Calculated properties

1. (110) RuAl with 1.0 Br nm⁻² on its terrace, etch step *Al + *Br → AlBr(g) (the Al is an adatom, and takes Br from the terrace), 1.00 nm² cell: r²SCAN+rVV10 (remark: r2SCAN+rVV10's magnetism here may be an artefact) Bader charge of the reacting Br atom in the activated complex -0.75 e